First-principles data

We ran PBE on W₃VS₈ in Pmm2 and found that its DOS within ~0.4 eV of EF is 0.233 states/eV per atom.
When HfMoSi₄ in Cmme (at the lattice parameters of WMoSi₄) is calculated with optB88-vdW (remark: doubtful), the DOS within ~0.4 eV of EF is 0.304 states/eV per atom.
When Mo₂CuNiAl₈ in P4/mmm (-3.6% equibiaxial strain in (100)) is calculated with WC, the DOS within ~0.4 eV of EF is 0.212 states/eV per atom.
When Fe₂CoNi in P4/mmm ([001]–[100] shear strain: +1.5%) is calculated with PBEsol, the DOS within ~0.4 eV of EF is 1.078 states/eV per atom, the near-EF spin polarization is -68.51 %, the maximum local spin moment is 2.720 Bohr magnetons, the total energy per atom referenced to zero strain is 0.892 meV/atom and the shear stress τ is 1.749 GPa.
When HfNbCo₂Si₂ in Pmc2₁ is calculated with PBEsol, the DOS within ~0.4 eV of EF is 0.623 states/eV per atom.
When molybdenum diarsenide (MoAs₂) in Pa-3 is calculated with optB88-vdW, the DOS within ~0.4 eV of EF is 0.873 states/eV per atom, the near-EF spin polarization is 24.33 % and the maximum local spin moment is 1.753 Bohr magnetons.
When Th2P2SeS in P21/m (at 3 GPa) is calculated with r²SCAN, the DOS within ~0.4 eV of EF is 0.234 states/eV per atom.
We ran r²SCAN on δ-niobium dihydride and found that its DOS within ~0.4 eV of EF is 0.333 states/eV per atom and its maximum zone-centre phonon frequency ω_max of the modelled cell is 1362 cm-1.